{"formula": "Ti2CN (10-10)", "sg": "P-3m1", "case": "thickness t = 7.8 Å", "xc": "AM05", "work function Φ [eV]": 2.36}